First-principles data

MoW2Ru3Ni6 in C2/m
functional: HSE06
volume per atom: 12.3 Å3/atom

Hf3Sb in Pm-3m
functional: LDA
ΔE_f: -0.31 eV per atom